Simulation summary

| Crystal | System | Method | Remark | Result |
|---|---|---|---|---|
| decomposition of adsorbed CH2C(C)CH to adsorbed CH2CCH and adsorbed atomic carbon on the Ru(10-11) surface | - | rev-vdW-DF2 | not checked against measurements | energy change of the surface reaction, each species adsorbed on its own -0.75 eV |
| cyclo[C(CCH)CHCHCHCHCH](ads) + O(ads) → cyclo[C(CCH)CCHCHCHCH](ads) + OH(ads) on Mo(110) | - | r2SCAN+rVV10//rev-vdW-DF2 | not checked against measurements | energy change of the surface reaction, each species adsorbed on its own 1.32 eV |
| amorphous Si2N2O with 1.7 NH2, 3.4 OH and 3.4 NH per nm² | reaction N-H* + SnCl4 → N-SnCl3* + HCl, 1.18 nm² cell | r2SCAN+rVV10 | not checked against measurements; its edge-sharing tetrahedra may be unusually reactive; one patch of a glass that a learned potential made; the slab has a lower form | E(separated products) − E(separated reactants) 0.09 eV |
| amorphous Si3N4 with 4.3 NH2 and 4.3 NH per nm² | reaction ZrCl4 → ZrCl3* + Cl*, 1.16 nm² cell | HSE06-D3(BJ)//r2SCAN+rVV10 | not checked against measurements; its edge-sharing tetrahedra may be unusually reactive; one patch of a glass that a learned potential made; other bonds change too; the slab has a lower form | E(adsorbed products) − E(separated reactants) -2.26 eV |
| N(CH3)2(ads) → CH3NCH2(ads) + H(ads) on the Ir(111) surface | - | rev-vdW-DF2 | not checked against measurements | energy change of the surface reaction, each species adsorbed on its own -0.54 eV |
| elementary step Ti(CH3)Cl3* + * → Ti(CH3)Cl2* + Cl* on C54-TiSi2(111) with Si termination | - | r2SCAN+rVV10//rev-vdW-DF2 | this method puts whole depositions too far uphill; a pose that displaces a surface atom is lower | energy change of the surface reaction, each species adsorbed on its own 0.28 eV |
| reaction H2* + Cl* → HCl* + H* on Al/Rh-terminated RhAl(110) | - | r2SCAN+rVV10//rev-vdW-DF2 | not checked against measurements | energy change of the surface reaction, each species adsorbed on its own 1.28 eV |
| silicon-rich amorphous SiN:H containing 13 at.% hydrogen (modeled as Si52N56H16) | reaction Si-N + H2O → Si-OH + H-N of one molecule with one Si-N bond, mean over 3 typical bonds | r2SCAN+rVV10 | this method missed its lab check on reaction energies; the glass is a bond-switching model; many such bonds gave no path; at some sites the attacked bond doesn't fully break | net reaction energy E_rxn (reference: molecule in vacuum and empty glass matrix, negative values favorable) 0.52 eV |
| CH3N* → CH3* + N* on Al/Ni-terminated NiAl(110) | - | rev-vdW-DF2 | not checked against measurements | energy change of the surface reaction, each species adsorbed on its own 0.66 eV |
| amorphous SiO2 with 4.1 OH per nm² | reaction OH* + CF3COOH → O2CCF3* + H2O, 1.45 nm² cell | r2SCAN+rVV10 | not checked against measurements; one patch of a glass that a learned potential made; the slab has a lower form | E(adsorbed products) − E(separated reactants) -0.55 eV; E(separated products) − E(separated reactants) 0.11 eV; E(separated products) − E(separated reactants), with the surface annealed -0.07 eV; desorption energy of the gaseous by-product 0.67 eV |
| bare (100) face of TiN | reaction Ru(EtCp)2 → C14H17Ru* + H* (by C-H scission, on the surface's metal atoms; Ru(EtCp)2 = bis(ethylcyclopentadienyl)ruthenium) at a full inhibitor layer of trimethoxy(propyl)silane (bound by Si(nPr)(OMe)3 → SiC5H13O2* + CH3O*; 1.7 per nm²), less one molecule per cell,, 1.78 nm² cell | r2SCAN+rVV10 | not checked against measurements; its electronic state is in doubt; other bonds change too | E(adsorbed products) − E(separated reactants) 0.09 eV |
| BH3* + Cl* → BH2* + HCl* step on the (111) surface of Cu | - | optB88-vdW//rev-vdW-DF2 | not checked against measurements | energy change of the surface reaction, each species adsorbed on its own 1.56 eV |
| elementary step *NO → *N + *O on the Ni/Si-terminated (111) surface of NiSi | - | RPBE//rev-vdW-DF2 | not checked against measurements | energy change of the surface reaction, each species adsorbed on its own -2.57 eV |
| clean GaN(10-10) with one In atom substituted at the nearest same-type surface site not bonded to the reaction site | reaction NH3(g) → NH2* + H* (dissociative adsorption; NH2 goes to the Ga atom and H to the N atom) at two bonded surface atoms (bare Ga and bare N), 1.32 nm² cell | RPBE//r2SCAN+rVV10 | not checked against measurements | reaction energy relative to the separated reactants -1.95 eV |
| InP(001)-2×2:H | reaction H(g) + H* → H2(g) (abstraction by a radical) at a surface P atom, one H on each dimer, 1.39 nm² cell | rev-vdW-DF2//r2SCAN+rVV10 | not checked against measurements | E(separated products) − E(separated reactants) -1.50 eV; energy of the adsorbed products relative to the separated reactants, before desorption -1.57 eV; desorption energy of the gaseous product 0.08 eV |
| the reaction CH3CH(CH2)OH* → CH3C(CH2)OH* + H* on Ni(111) | - | rev-vdW-DF2 | not checked against measurements | energy change of the surface reaction, each species adsorbed on its own -0.41 eV |